With PET-MAD-S 1.6 (machine-learned potential), we obtain for monoclinic Pb4 S2 Se5 Sn4 Te1 in Pm a S-wave velocity of the polycrystalline material of 1.536 km s⁻¹ and a θD from elastic constants of 165.2 K.

Calculations on monoclinic Co1 Pt2 Rh5 V4 in C2/m with MACE-MPA-0 (machine-learned potential) yield a S-wave velocity of the polycrystalline material of 3.082 km s⁻¹ and a θD from elastic constants of 426.4 K.

Calculations on orthorhombic Mo1 Ti1 Zn2 Zr2 in Cmmm with r2SCAN yield a S-wave velocity of the polycrystalline material of 2.612 km s⁻¹ and a θD from elastic constants of 335.8 K.

Calculations on rhombohedral Ir1 O12 Ru1 Sr8 in R-3 with SevenNet-l3i5 (machine-learned potential) yield a S-wave velocity of the polycrystalline material of 2.690 km s⁻¹ and a θD from elastic constants of 360.9 K.

With SevenNet-0 (machine-learned potential), we obtain for orthorhombic Cu1 Ge2 Mn5 in Amm2 (remark: doubtful: it relaxed to a cell whose proportions differ from the given one's by over 8%) a S-wave velocity of the polycrystalline material of 1.940 km s⁻¹ and a θD from elastic constants of 280.2 K.

Calculations on tetragonal Co1 Fe1 Ni4 Pt4 in P4mm with PBEsol yield a S-wave velocity of the polycrystalline material of 2.651 km s⁻¹ and a θD from elastic constants of 380.4 K.

With PET-OMAD-S+D3(BJ) (machine-learned potential), we obtain for triclinic Ag1 Cd1 Li1 S2 Se2 Si1 in P1 a S-wave velocity of the polycrystalline material of 1.860 km s⁻¹ and a θD from elastic constants of 224.5 K.

Calculations on tetragonal Al3 Fe2 in I4/mmm with PBEsol yield a S-wave velocity of the polycrystalline material of 4.466 km s⁻¹ and a θD from elastic constants of 642.3 K.